MnFe2Al (I4/mmm), nickel incorporated on the aluminum sublattice (Ni(Al)), 1 in 8 by DFT (PBEsol) (remark: doubtful: the moment doesn't fit the electron count, so bands are partly filled on this k-mesh) => M_tot per cell 2.171 Bohr magnetons, maximum site-projected spin moment 2.155 Bohr magnetons
K3BP2 (C2/c), (110) surface, 6.2 Å film by HISS => valence band maximum below the vacuum level 3.4 eV
AlTiSiN (P63mc), (10-10)-oriented surface, 4.9 Å film by HSE06 hybrid DFT (remark: doubtful: this k-mesh is coarse for a metal) => conduction band minimum below the vacuum level 3.7 eV
Co2CuAl2 (I4/mmm) by DFT (PBEsol) => bulk modulus B 158 GPa
CdZnSiGeAs4 (I-4) by r2SCAN meta-GGA => θ_D from elastic constants 317.7 K
Mg2YNi (Cmcm), (110)-oriented surface, 11.1 Å film by r²SCAN+rVV10 (remark: doubtful: it includes the strain energy of another functional's geometry) => surface formation energy 1.3 J/m^2
TiCrAlC (P-6m2), (11-20)-oriented surface, 5.8 Å film by DFT (PBEsol) => surface formation energy 2.7 J/m^2
orthorhombic copper germanium selenide (Imm2), bismuth incorporated on the selenium sublattice (Bi(Se)) (next to 3 Cu and 1 Ge), 1 in 15 by optB88-vdW (remark: doubtful: it includes the strain energy of another functional's geometry) => substitutional energy 1.4 eV
SnGeSi4 (P3m1), gallium incorporated on the germanium sublattice (Ga(Ge)) (next to 1 Ge and 3 Si), 1 in 6 by PET-OMAD-S (machine-learned potential) => substitutional energy 0.0 eV
ZnIn5Ga4 (C2/m), (100)-oriented surface, 8.4 Å film by r2SCAN meta-GGA => average distance from each atom to its closest neighbor 2.792 Å, shortest nearest-neighbor distance 2.553 Å
InNbO4 (P2/c), (001) surface, 7.7 Å film by DFT (PBEsol) => calculated band gap 2.6 eV
Ga2Sn2Bi (I4/mmm), (100)-oriented surface, 7.7 Å film by PET-OMat-S (machine-learned potential) => surface formation energy 0.3 J/m^2